{"compound": "antipolar Pbca-Hf0.25Zr0.75O2 with 12.5% of the host cations replaced by scandium and 3.12% of the oxygen sites left vacant to compensate", "system": "stress-free, Zr21Hf7Sc4O62 SQS supercell, one configuration", "method": "r²SCAN+rVV10", "volume per cation site [Å³]": 33.45}
{"compound": "polar Pca2₁ phase of HfO2 with 12.5 cat.% Al and compensating vacancies on 3.12% of O sites", "system": "lattice-matched to the polar phase's (001) plane under 0% biaxial strain, own minimum-energy orientation, cation disorder from a single Hf28Al4O62 SQS", "method": "r²SCAN+rVV10", "volume per cation site [Å³]": 32.79, "mean in-plane stress (positive if tensile) [GPa]": 0.1}
{"compound": "polar Pca2₁ phase of ZrO2 with 12.5 cat.% Gd and compensating vacancies on 3.12% of O sites", "system": "lattice-matched to the polar phase's (111) plane under +2% biaxial strain, own minimum-energy orientation, cation disorder from a single Zr28Gd4O62 SQS", "method": "r²SCAN+rVV10", "remark": "the best-oriented polar phase is strongly distorted", "volume per cation site [Å³]": 35.65, "mean in-plane stress (positive if tensile) [GPa]": 5.5}
{"compound": "(Li, Hf) co-doped layered hexagonal AlN with 8.33% Li and 16.7% Hf on the cation sites, layers held flat", "system": "stress-free, Al36Hf8Li4N48 SQS supercell, one configuration", "method": "r²SCAN+rVV10", "volume per cation site [Å³]": 21.03, "c/a ratio": 1.246}
{"compound": "Mg and Hf co-doped wurtzite AlN (16.7% and 16.7% of cation sites, respectively)", "system": "(0001)-oriented film at +3% epitaxial strain, biaxial, one Al32Mg8Hf8N48 special quasirandom structure, uniform switching through the hexagonal layered (h-BN-type) phase", "method": "r²SCAN+rVV10", "volume per cation site (at the transition state) [Å³]": 21.04, "c/a ratio (at the transition state)": 1.312, "computed band gap (at the transition state) [eV]": 1.33}
{"compound": "Ca and Ge co-doped wurtzite GaN (12.5% and 12.5% of cation sites, respectively)", "system": "σ = 0, Ga36Ca6Ge6N48 SQS (one configuration), lowest path found for P reversal of 48 f.u., no constraint on the path", "method": "r²SCAN+rVV10", "volume per cation site (at the transition state) [Å³]": 24.34, "c/a ratio (at the transition state)": 1.628, "computed band gap (at the transition state) [eV]": 1.47}
{"compound": "polar orthorhombic ZrO2 (space group Pca2_1) with 6.25% of the cations replaced by Sc and 3.12% by W", "system": "at zero stress, one Zr29Sc2WO64 SQS realization, spatially uniform switching, roles of polar and spacer layers exchanged", "method": "r²SCAN+rVV10", "remark": "the band's highest image may be no saddle; another path to the same state is lower", "volume per cation site (at the transition state) [Å³]": 36.64, "computed band gap (at the transition state) [eV]": 3.53}
{"compound": "polar orthorhombic ZrO2 (space group Pca2_1) with 12.5% of the cations replaced by La and 6.25% by Mo", "system": "stress-free, Zr26La4Mo2O64 SQS supercell, one configuration", "method": "r²SCAN+rVV10", "volume per cation site [Å³]": 35.53, "mean polar displacement of the anions from their fluorite sites [Å]": 0.247}